Computed values

Compound, Symmetry, System, Method, Remark, Result
AgIn5, I4/mcm, at 1 GPa, r2SCAN+D3(BJ), doubtful, density of states within about 0.4 eV of the Fermi energy 0.335 states/eV per atom
Pt2NiZn, Pmmm, no spin, DFT (PBEsol), -, density of states within about 0.4 eV of the Fermi energy 1.287 states/eV per atom; energy with respect to the ferromagnetically initialized state 30.49 meV per Ni atom
Pb3Nb2TiO9, "P-3m1, No. 164", -, DFT (PBEsol), -, density of states within about 0.4 eV of the Fermi energy 0.313 states/eV per atom
NbMoSe4, "P-3m1, No. 164", -, GFN1-xTB (tight binding), doubtful: it relaxed to a cell whose proportions differ from the given one's by over 8%, density of states within about 0.4 eV of the Fermi energy 0.558 states/eV per atom
ZnSbAs, P213, at 1 GPa, HSE06 hybrid DFT, -, density of states within about 0.4 eV of the Fermi energy 0.454 states/eV per atom
Pd3Ni3GeSi5, P4mm, -, HSE12s, -, density of states within about 0.4 eV of the Fermi energy 0.225 states/eV per atom
Ta2VSnSe8, P3m1, -3% uniaxial strain along [11-20], optB88-vdW, -, density of states within about 0.4 eV of the Fermi energy 0.487 states/eV per atom; spin polarization P close to the Fermi level 31.30 %; maximum local spin moment 1.378 Bohr magnetons
Y9Al3SO2, P-3m1, +0.75% uniaxial strain along [0001], DFT (PBEsol), -, density of states within about 0.4 eV of the Fermi energy 0.598 states/eV per atom; energy difference ΔE with respect to the unstrained lattice 0.411 meV atom⁻¹; uniaxial stress σ (positive in tension) 0.756 GPa
Ir2Pd2CoNi3Si4, "Fmm2, No. 42", -, r2SCAN meta-GGA, -, density of states within about 0.4 eV of the Fermi energy 0.487 states/eV per atom
Nb2W2S7Te, "P3m1, No. 156", -, DFT-LDA, -, density of states within about 0.4 eV of the Fermi energy 0.439 states/eV per atom
As4Te3, "R-3m, No. 166", -, TM, -, density of states within about 0.4 eV of the Fermi energy 0.205 states/eV per atom
IrPtRh4Ni2Al8, "Imm2, No. 44", -1.5% uniaxial strain along [001], BEEF-vdW, -, density of states within about 0.4 eV of the Fermi energy 0.472 states/eV per atom
ZrCo2Ge3, "I4/mmm, No. 139", -1% biaxial strain in the (001) plane, DFT (PBEsol), -, density of states within about 0.4 eV of the Fermi energy 0.643 states/eV per atom; energy difference ΔE with respect to the unstrained lattice 2.448 meV atom⁻¹; avg. in-plane stress (+ = tension) -2.428 GPa
W5Mo7, "P2/m, No. 10", -1% biaxial strain in the (001) plane, MS2, doubtful, density of states within about 0.4 eV of the Fermi energy 0.527 states/eV per atom
Ni4AgPdSn8, C2/m, -1% biaxial strain in the (001) plane, r2SCAN+rVV10, -, density of states within about 0.4 eV of the Fermi energy 0.321 states/eV per atom; energy difference ΔE with respect to the unstrained lattice 2.176 meV atom⁻¹; avg. in-plane stress (+ = tension) -1.855 GPa
TaW3Se8, "P-6m2, No. 187", +1.6% biaxial strain in the (0001) plane, r2SCAN meta-GGA, -, density of states within about 0.4 eV of the Fermi energy 0.199 states/eV per atom
SrCuTeO6, "P-31c, No. 163", +0.8% biaxial strain in the (0001) plane, r2SCAN meta-GGA, -, density of states within about 0.4 eV of the Fermi energy 0.491 states/eV per atom; energy difference ΔE with respect to the unstrained lattice 1.117 meV atom⁻¹; avg. in-plane stress (+ = tension) 1.913 GPa
HgFeC4N4S4, I-4, -, MS-B86bl, -, density of states within about 0.4 eV of the Fermi energy 0.197 states/eV per atom; spin polarization P close to the Fermi level -100 %; maximum local spin moment 3.508 Bohr magnetons
Pt2F5, "C2/c, No. 15", -, BEEF-vdW, -, density of states within about 0.4 eV of the Fermi energy 0.583 states/eV per atom
C16H8F2N2Te2, "P21/c, No. 14", -, rVV10, -, density of states within about 0.4 eV of the Fermi energy 0.062 states/eV per atom
Fe3MnCo2Ni6, "Pm, No. 6", -, SCAN, -, density of states within about 0.4 eV of the Fermi energy 0.691 states/eV per atom; spin polarization P close to the Fermi level -56.47 %; maximum local spin moment 3.520 Bohr magnetons
Ta4CoCu3Al4, "Amm2, No. 38", at 15 GPa, DFT (PBEsol), -, density of states within about 0.4 eV of the Fermi energy 0.697 states/eV per atom
Ge5Se6, "R-3m, No. 166", on the lattice of Ge5Te6, rev-vdW-DF2, -, density of states within about 0.4 eV of the Fermi energy 0.489 states/eV per atom
CuCr5Se8, "F-43m, No. 216", -, MVS, -, density of states within about 0.4 eV of the Fermi energy 0.281 states/eV per atom; spin polarization P close to the Fermi level 95.20 %; maximum local spin moment 3.557 Bohr magnetons
Pt5Zn3, Pbam, on the lattice of Pt5Al3, HSE03, -, density of states within about 0.4 eV of the Fermi energy 0.409 states/eV per atom
Mo3PtS7Te, "Pm, No. 6", +1.2% uniaxial strain along [100], r2SCAN+D3(BJ), -, density of states within about 0.4 eV of the Fermi energy 0.144 states/eV per atom; energy difference ΔE with respect to the unstrained lattice 1.291 meV atom⁻¹; uniaxial stress σ (positive in tension) 1.801 GPa
Rh3CuZn4, "Cmcm, No. 63", -, DFT (PBEsol), -, density of states within about 0.4 eV of the Fermi energy 0.338 states/eV per atom
Pd8Zn2Pb, C2/m, -, BEEF-vdW, -, density of states within about 0.4 eV of the Fermi energy 0.487 states/eV per atom
LaY5As6, C2/m, -, BEEF-vdW, -, density of states within about 0.4 eV of the Fermi energy 0.120 states/eV per atom
LaY3Ag4O4, "I4mm, No. 107", -, SCAN, -, density of states within about 0.4 eV of the Fermi energy 0.191 states/eV per atom
Al6Te7Se, "Pm, No. 6", at 0.5 GPa, BEEF-vdW, "doubtful: the average over energy may be far from the value at the Fermi level itself, and can even change the other way", density of states within about 0.4 eV of the Fermi energy 0.198 states/eV per atom
Li14MnCuO9, "P3, No. 143", -, DFT (PBEsol), -, density of states within about 0.4 eV of the Fermi energy 0.398 states/eV per atom; spin polarization P close to the Fermi level 54.66 %; maximum local spin moment 3.262 Bohr magnetons